[PET-OMAD-S (machine-learned potential)] tetragonal ScInB2N4 (#121): G_VRH = 80.37 GPa, Young's modulus E in the Hill approximation = 214.1 GPa, C11 = 289.8 GPa, C12 = 166.5 GPa, C13 = 143.7 GPa, C33 = 451.1 GPa
[SevenNet-0 (machine-learned potential)] rhombohedral Zn2CdBeSe4 (#160): G_VRH = 20.16 GPa, Young's modulus E in the Hill approximation = 54.24 GPa, C11 = 85.76 GPa, C12 = 43.70 GPa, C13 = 39.76 GPa, C33 = 110.5 GPa
[PET-OMat-S (machine-learned potential)] Ga2AlB2P5 (R3m): G_VRH = 61.48 GPa, Young's modulus E in the Hill approximation = 152.9 GPa, C11 = 176.5 GPa, C12 = 51.33 GPa, C13 = 52.33 GPa, C33 = 237.3 GPa
[PET-OMAD-S (machine-learned potential)] trigonal AlCdRbBr6 (#149): G_VRH = 7.04 GPa, Young's modulus E in the Hill approximation = 18.38 GPa, C11 = 33.03 GPa, C12 = 16.92 GPa, C13 = 6.82 GPa, C33 = 21.28 GPa
[PET-OMAD-S+D3(BJ) (machine-learned potential)] Cu2ZrSeS2 (Cm): G_VRH = 27.43 GPa, Young's modulus E in the Hill approximation = 72.39 GPa, maximum phonon frequency at Γ (simulation cell) = 361.3 cm⁻¹, ΔH_mix relative to Cu2ZrS3 (C2/m) and Cu2ZrSe3 (C2/m) = 3.129 meV atom⁻¹, ν_VRH = 0.320, longitudinal sound velocity v_l (polycrystalline) = 4.289 km s⁻¹
[PET-OMAD-S+D3(BJ) (machine-learned potential)] tetragonal KCsS (#129): G_VRH = 8.70 GPa, Young's modulus E in the Hill approximation = 22.91 GPa, C11 = 32.07 GPa, C12 = 10.57 GPa, C13 = 17.11 GPa, C33 = 35.04 GPa
[GGA-PBEsol] tetragonal Li2K2SSe (#99): G_VRH = 17.68 GPa, Young's modulus E in the Hill approximation = 43.97 GPa, C11 = 57.83 GPa, C12 = 10.72 GPa, C13 = 19.30 GPa
[PET-OMat-S (machine-learned potential)] hexagonal InTmGd (#194): G_VRH = 26.22 GPa, Young's modulus E in the Hill approximation = 66.94 GPa, C11 = 88.33 GPa, C12 = 51.14 GPa, C13 = 17.31 GPa, C33 = 102.7 GPa
[PET-OMAD-S (machine-learned potential)] Ta2Ti (I4/mmm): G_VRH = 23.02 GPa, Young's modulus E in the Hill approximation = 65.61 GPa, C11 = 171.9 GPa, C12 = 124.6 GPa, C13 = 137.4 GPa, C33 = 177.2 GPa
[PET-OMat-S (machine-learned potential)] BaEu4Na (P4/mmm): G_VRH = 5.59 GPa, Young's modulus E in the Hill approximation = 14.51 GPa, C11 = 23.48 GPa, C12 = 0.98 GPa, C13 = 10.93 GPa, C33 = 15.06 GPa
[SevenNet-l3i5 (machine-learned potential)] monoclinic Ta2Lu4ScYO14 (#12): G_VRH = 86.00 GPa, Young's modulus E in the Hill approximation = 220.4 GPa, maximum phonon frequency at Γ (simulation cell) = 871.6 cm⁻¹, ν_VRH = 0.282, longitudinal sound velocity v_l (polycrystalline) = 5.794 km s⁻¹, polycrystalline transverse sound velocity = 3.194 km s⁻¹
[PET-MAD-S 1.6 (machine-learned potential)] SrInAlTe2Se2 (Pnc2): G_VRH = 14.98 GPa, Young's modulus E in the Hill approximation = 37.75 GPa, maximum phonon frequency at Γ (simulation cell) = 363.2 cm⁻¹, ΔH_mix relative to SrInAlTe4 (P4/nbm) and SrInAlSe4 (P4/nbm) = 21.50 meV atom⁻¹, ν_VRH = 0.260, longitudinal sound velocity v_l (polycrystalline) = 3.127 km s⁻¹
[EAM (force field)] tetragonal AgPt8 (#139): G_VRH = 63.39 GPa, Young's modulus E in the Hill approximation = 176.4 GPa, C11 = 361.1 GPa, C12 = 206.8 GPa, C13 = 240.7 GPa, C33 = 333.8 GPa
[GGA-PBEsol] rhombohedral AlLuLa2O6 (#148): G_VRH = 35.80 GPa, Young's modulus E in the Hill approximation = 100.2 GPa, C11 = 278.3 GPa, C12 = 133.9 GPa, C13 = 99.54 GPa, C33 = 267.6 GPa
[GGA-PBEsol] Hg2SSe (I-42d): G_VRH = 15.02 GPa, Young's modulus E in the Hill approximation = 41.35 GPa, C11 = 66.34 GPa, C12 = 50.37 GPa, C13 = 50.48 GPa, C33 = 66.09 GPa
[MACE-MPA-0 (machine-learned potential)] BaFe2Si2N (I4/mmm): G_VRH = 43.13 GPa, Young's modulus E in the Hill approximation = 111.9 GPa, C11 = 123.5 GPa, C12 = 76.23 GPa, C13 = 61.51 GPa, C33 = 189.3 GPa